1. an N dangling bond (backed by three Ga) with O in place of the N near the interface of Si3N4 on the polar faces of GaN, 1.0 Å into the GaN from interface 2, the N face, (000-1), of GaN against Si3N4: hybrid DFT (HSE06) (remark: one site in one model; shallow levels aren't counted) stable charge state across the GaN band gap 0.00 e